Computed values

Compound  Symmetry  System  Functional  Theoretical HOMO-LUMO energy gap ΔE_HL [eV]
In13SnP8As4Sb2  #5  -  BEEF-vdW  0.000
TiTe (titanium monotelluride)  #109  Va_Ti^{0}, 36-atom cell  HSE06  0.000